First-principles data

compound & space group & system & functional & result \\
\hline
Ag$_2$BeGeSeTe$_3$ & P1 & - & HSE06 & lowest optical-branch frequency at the BZ center (negative for an imaginary mode) 31.57 cm^-1 \\
TaS2H & R3m & - & PET-OMAD-S+D3(BJ) (machine-learned potential) & lowest optical-branch frequency at the BZ center (negative for an imaginary mode) 268.2 cm^-1 \\
AuAg4 & Immm & - & PBEsol & lowest optical-branch frequency at the BZ center (negative for an imaginary mode) 55.86 cm^-1 \\
Sc2CF2 & R-3m & +1.5% biaxial strain in the (0001) plane & rVV10 & lowest optical-branch frequency at the BZ center (negative for an imaginary mode) 161.8 cm^-1 \\
MgYAlPb2 & P3m1 & - & PET-OMat-S (machine-learned potential) & lowest optical-branch frequency at the BZ center (negative for an imaginary mode) 53.98 cm^-1 \\
Rb2CuBi & Cmcm & - & r2SCAN & lowest optical-branch frequency at the BZ center (negative for an imaginary mode) 27.41 cm^-1 \\
V$_{10}$AgAu intermetallic & C2/m & - & PBEsol & lowest optical-branch frequency at the BZ center (negative for an imaginary mode) 46.23 cm^-1 \\
Cu2ZnTiS2Se2 & Fmm2 & - & PBEsol & lowest optical-branch frequency at the BZ center (negative for an imaginary mode) 56.23 cm^-1 \\
potassium copper chloride (KCuCl$_2$) & R$\bar{3}$m & +2% biaxial strain parallel to (0001), zero out-of-plane strain & r2SCAN & lowest optical-branch frequency at the BZ center (negative for an imaginary mode) 82.08 cm^-1; average high-frequency dielectric constant 2.194; long-wavelength index of refraction (isotropic average) 1.481; double refraction (n$_e$ − n$_o$) 0.123 \\
Pt2S3Te & P3m1 & - & rev-vdW-DF2 & lowest optical-branch frequency at the BZ center (negative for an imaginary mode) 34.97 cm^-1 \\
Ga$_4$NP$_3$ & Amm2 & - & r2SCAN & lowest optical-branch frequency at the BZ center (negative for an imaginary mode) 79.40 cm^-1 \\
trigonal Se & P3121 & -2.25% biaxial strain in the (10-10) plane, other dimensions held & rVV10 & lowest optical-branch frequency at the BZ center (negative for an imaginary mode) 123.7 cm^-1 \\
YPd intermetallic & Cmcm & ε_[010] = -2.4%, uniaxial & HSE06 & lowest optical-branch frequency at the BZ center (negative for an imaginary mode) 91.77 cm^-1 \\
NiCu$_2$ intermetallic & P$\bar{3}$m1 & ε_[11$\bar{2}$0] = +1.5%, uniaxial & r2SCAN & lowest optical-branch frequency at the BZ center (negative for an imaginary mode) 105.7 cm^-1 \\
ordered CaMnSn$_{0.75}$Ge$_{0.25}$ & I4mm & lattice fixed to that of Sr$_4$Mn$_4$Sn$_3$Ge & r2SCAN & lowest optical-branch frequency at the BZ center (negative for an imaginary mode) 61.24 cm^-1 \\
magnesium cadmium tin sulfide (MgCdSnS$_3$) & P3m1 & +1% biaxial strain parallel to (11$\bar{2}$0), zero out-of-plane strain & PBEsol & lowest optical-branch frequency at the BZ center (negative for an imaginary mode) 62.35 cm^-1 \\
BrN$_3$Sr & P2$_1$/m & lattice fixed to that of SrN$_3$Cl & PBEsol & lowest optical-branch frequency at the BZ center (negative for an imaginary mode) 82.82 cm^-1; average high-frequency dielectric constant 3.713; long-wavelength index of refraction (isotropic average) 1.927 \\
AlCNZr & R3m & - & MACE-MPA-0 (machine-learned potential) & lowest optical-branch frequency at the BZ center (negative for an imaginary mode) 160.2 cm^-1 \\
antifluorite CMg$_2$ & - & +1.5% isotropic strain within the (001) plane & SevenNet-0+D3(BJ) (machine-learned potential) & lowest optical-branch frequency at the BZ center (negative for an imaginary mode) 335.1 cm^-1 \\
Nb4N5 & I4/m & - & PET-MAD-S 1.6 (machine-learned potential) & lowest optical-branch frequency at the BZ center (negative for an imaginary mode) 123.4 cm^-1 \\
Ca3BiBrCl2 & P4/mmm & - & GAM & lowest optical-branch frequency at the BZ center (negative for an imaginary mode) -92.35 cm^-1; average high-frequency dielectric constant 4.955; long-wavelength index of refraction (isotropic average) 2.226; double refraction (n$_e$ − n$_o$) -0.067 \\
Ti5Ir3 & P4/mmm & - & HSE06 & lowest optical-branch frequency at the BZ center (negative for an imaginary mode) 77.12 cm^-1 \\
MoAl$_4$ intermetallic & I4/m & - & HSE06 & lowest optical-branch frequency at the BZ center (negative for an imaginary mode) 206.0 cm^-1 \\
SrMgZrPt$_2$ intermetallic & I$\bar{4}$m2 & - & r2SCAN & lowest optical-branch frequency at the BZ center (negative for an imaginary mode) 92.91 cm^-1 \\